First-principles data

[r²SCAN] ZrTi4Ru (C2/m): elastic constant (C11) = 230 GPa, elastic constant (C12) = 94.2 GPa, elastic constant (C13) = 78.6 GPa, elastic constant (C22) = 218 GPa, elastic constant (C23) = 89.4 GPa, elastic constant (C33) = 218 GPa